First-principles data

According to r2SCAN+rVV10, Cs2KNp2S7 (No. 139) has a ΔEf of -1.44 eV per atom. According to DFT (r2SCAN), LaY14In (Amm2) has a mean La Bader volume of 36.6 Å^3, a mean Y Bader volume of 31.6 Å^3 and a mean In Bader volume of 45.6 Å^3. At the DFT (r2SCAN) level, Sr8MgIn2 (No. 71) shows a ρλ product along the least favorable axis of 57.9 ×10⁻¹⁶ Ω m² and a degree of spin polarization of the current of -10 %. At the r2SCAN+rVV10 level, C15H13FN2S (No. 2) shows a ΔEf of -0.08 eV per atom. At the r2SCAN shifted to the HSE06 gap level, Ga2SnF8 (No. 164) shows a refractive index for 589 nm light polarised normal to the c axis of 1.63 and an index of refraction along c at a wavelength of 589 nm of 1.70. At the DFT (r2SCAN) level, CaYZnIn (No. 99) shows a bulk modulus B of 48 GPa. According to DFT (r2SCAN), Ho2CuGe4O12 (No. 2) has an electron effective mass for density of states calculations of 7.2 m₀, an effective density of states in the conduction band at 300 K of 4.9e+20 per cm³, an energy separation to the next conduction band of the same spin of 1.45 eV, an energy separation to the opposite-spin conduction band minimum of 1.41 eV, an effective mass of a hole (m*h) of 3.6 m₀ and a hole density-of-states effective mass of 4.0 m₀. At the DFT (r2SCAN) level, HfMn2Ni9 (No. 123) shows an on-site magnetic moment m_Hf of -0.09 Bohr magnetons and an on-site magnetic moment m_Mn of 3.62 Bohr magnetons. According to DFT (r2SCAN), Sr4Au2N (I4/mmm) has a Fermi-level DOS including spin-orbit effects of 0.47 per eV per atom. According to r2SCAN+U, MgPuF6 (No. 12) has an energy above hull (E_hull) of 59 meV/atom and a D_calc of 4.74 g cm⁻³. According to DFT (r2SCAN), Ag2Au3In (Cmmm) has a dNN(Ag–Au) of 2.86 Å and a dNN(Au–In) of 2.88 Å. At the DFT (r2SCAN) level, Li4Tm3ScSe8 (No. 166) shows a conduction-band effective mass of 0.64 m₀.